Calculated properties

CdCl2·2H2O in C2/m, monoclinic was studied in r²SCAN+rVV10, where its E_hull equals 8 meV per atom, its energy of cohesion equals 3.29 eV atom⁻¹ and its calculated density equals 2.98 g cm⁻³. ClKO2S in P21, monoclinic was studied in DFT (r2SCAN), where its CBM effective mass equals 7.00 m0. Within r²SCAN shifted to the HSE06 gap + SOC, AsFr2Na in P63/mmc, hexagonal is found to have a calculated absorption onset energy minus bandgap of 0.32 eV, a threshold energy for direct absorption of 10 per micrometer of 1.67 eV, an absorption coefficient at 589 nm from direct transitions of 45 per μm and an ideal solar cell efficiency η (thickness L = 0.5 μm, direct absorption) of 3.1 %. Within DFT (r2SCAN), AlRhSc4Zn2 in R-3m, rhombohedral is found to have a CIELAB lightness of 76, a redness (a*) of 2, a colour coordinate b* of 5 and a C* (CIELAB color) of 6. Within r²SCAN+U, BaCrF4 in C2/m is found to have an effective DOS N_v (T = 300 K) of 4.1e+20 cm^-3 and a separation of the two highest valence bands in the VBM spin channel of 0.06 eV. Within r²SCAN+rVV10 shifted to the HSE06 gap, cesium hexachloroniobate(V) in C2/c, monoclinic is found to have a n_∞ of 2.01, an optical permittivity ε_opt of 4.06, a refractive index n (λ = 589 nm) of 2.13, an optical anisotropy Δn in the long-wavelength limit of 0.018, a birefringence at 589 nm of 0.030 and a ν_d of 10. Within r²SCAN+rVV10, C10H13ClN2O4S in C2/m, monoclinic is found to have an average Bader volume of C of 9.0 Å3, an average Bader volume of H of 5.7 Å3, an average Bader volume of O of 18.0 Å3, an average Bader volume of N of 14.8 Å3, an average Bader volume of S of 5.3 Å3 and an average Bader volume of Cl of 31.9 Å3. CaSc2Se4 in Cmcm was studied in r²SCAN shifted to the HSE06 gap, where its a-axis refractive index at 589 nm equals 3.19, its index of refraction along b at a wavelength of 589 nm equals 3.20 and its refractive index n in the crystallographic c direction at λ = 589 nm equals 3.05.